At the PET-OMat-S (machine-learned potential) level, AgInSe2 [Pmn21] shows a formation energy of -0.4 eV/atom. In experiments on AgInSe2 (I-42d), the formation enthalpy is -241.8 kJ/mol.
According to PET-MAD-S 1.6 (machine-learned potential), monoclinic Ag1 Au1 Hf1 Hg1 Li2 [Pm] ((1,1) superlattice) has a formation energy of -0.2 eV/atom.
At the r2SCAN level, orthorhombic B1 C1 Co1 Sc1 [Pmm2] ((1,1) superlattice) shows a formation energy of -0.4 eV/atom.
At the PBEsol level, rhombohedral Cu2 La1 Pt1 [R3m] shows a formation energy of -0.5 eV/atom.
According to RPA@r2SCAN, tetragonal Au1 Cu2 S2 [I4/mmm] (remark: doubtful: it includes the strain energy of another functional's geometry) has a formation energy of -0.2 eV/atom.
At the r2SCAN level, monoclinic Mo1 Pd2 Pt2 [C2/m] shows a formation energy of -0.2 eV/atom.
At the HSE06 level, tetragonal C4 La1 Y1 [P4/mmm] ((1,1) superlattice) (remark: doubtful: it includes the strain energy of another functional's geometry) shows a formation energy of -0.2 eV/atom.
According to HSE06, delafossite silver aluminum oxide [R-3m] has a formation energy of -2.0 eV/atom.
At the LDA level, orthorhombic silver dicyanamide (AgC2N3) [Cmcm] (remark: doubtful: it includes the strain energy of another functional's geometry) shows a formation energy of 0.4 eV/atom.
At the LDA level, tetragonal Ge1 Ni2 Si1 Ti1 [I4mm] ((1,1) superlattice) (remark: doubtful: it includes the strain energy of another functional's geometry) shows a formation energy of -0.6 eV/atom.
According to rSCAN, orthorhombic Ga2 Hf1 Sn4 Zr1 [Cmmm] ((1,1) superlattice) (remark: doubtful: it includes the strain energy of another functional's geometry) has a formation energy of -0.1 eV/atom.
At the SOGGA level, orthorhombic Ag1 Cd1 Fe1 Ni1 Zn4 [Pmm2] ((2,2) superlattice) (remark: doubtful: it includes the strain energy of another functional's geometry) shows a formation energy of 0.0 eV/atom.
According to LDA, tetragonal Ag2 Al1 Fe1 S4 [I-4] (remark: doubtful: it includes the strain energy of another functional's geometry) has a formation energy of -0.5 eV/atom.
At the PET-OMat-S (machine-learned potential) level, tetragonal Co1 Ga1 Mo1 Rh1 [P4/nmm] ((1,1) superlattice) shows a formation energy of -0.2 eV/atom.
At the r2SCAN level, monoclinic Co1 Ir3 Ni1 Pt1 [Pc] ((2,2) superlattice) (remark: doubtful: it includes the strain energy of another functional's geometry) shows a formation energy of 0.1 eV/atom.
According to PBEsol, orthorhombic Cu5 Mn1 [Amm2] (remark: not the ground state) has a formation energy of 0.1 eV/atom.
According to PBEsol, Mg3ZnS4 [P-43m] has a formation energy of -1.3 eV/atom.
At the BLYP+D3 level, cubic Ba3 Ge1 O1 [Pm-3m] (remark: doubtful: it includes the strain energy of another functional's geometry) shows a formation energy of -1.6 eV/atom.
At the WC level, tetragonal Cd1 La1 Si1 [I41md] (remark: doubtful: it includes the strain energy of another functional's geometry) shows a formation energy of -0.5 eV/atom.
At the r2SCAN level, VIr3 [Pm-3m] shows a formation energy of -0.5 eV/atom.
According to LDA, monoclinic La1 P4 Sc1 Zr2 [P21/m] ((2,2) superlattice) (remark: doubtful: it includes the strain energy of another functional's geometry) has a formation energy of -1.5 eV/atom.
According to LDA, Mg2SnGeO6 [C2/m] (1 + 1 superlattice) has a formation energy of -2.3 eV/atom.
At the HSE06 level, rhombohedral F1 Mo1 Se2 [R-3m] (remark: doubtful: it includes the strain energy of another functional's geometry) shows a formation energy of -0.5 eV/atom.
At the LDA level, tetragonal Ni3 Pt1 [I4/mmm] shows a formation energy of -0.1 eV/atom.
At the RPA@r2SCAN level, cubic In1 Ru2 W1 [Fm-3m] shows a formation energy of 0.1 eV/atom.
According to BEEF-vdW, CrFeIrPt [Pmm2] (2 + 2 superlattice) (remark: not the ground state; doubtful: it includes the strain energy of another functional's geometry) has a formation energy of 0.0 eV/atom.
According to PET-OMat-S (machine-learned potential), tetragonal Co1 Fe2 Mn1 [P4/mmm] ((3,3) superlattice) has a formation energy of 0.0 eV/atom.
At the r2SCAN level, cubic Ge1 Mn1 Mo1 Ta1 [F-43m] (remark: doubtful: it includes the strain energy of another functional's geometry) shows a formation energy of 0.0 eV/atom.
At the r2SCAN level, trigonal Cu2 K1 Na1 Se2 [P-3m1] shows a formation energy of -0.8 eV/atom.
At the AM05 level, Ca2MoWO8 [I-4] (1 + 1 superlattice) (remark: doubtful: it includes the strain energy of another functional's geometry) shows a formation energy of -2.5 eV/atom.
At the PET-OMat-S (machine-learned potential) level, tetragonal Ge2 Ni2 Pd1 Pt1 [P4mm] ((1,1) superlattice) shows a formation energy of -0.4 eV/atom.
According to LDA, HfTaSi [Ima2] (remark: doubtful: it includes the strain energy of another functional's geometry) has a formation energy of -0.7 eV/atom.